Co1 Ni1 Si2 (100) surface (P21), 8.8 Å film / DFT (PBEsol) / density of states within about 0.2 eV of the Fermi level: 0.563 states/eV per atom
rock-salt NbC (001) surface (Fm-3m), 13.4 Å film / DFT (PBE) / density of states within about 0.2 eV of the Fermi level: 0.343 states/eV per atom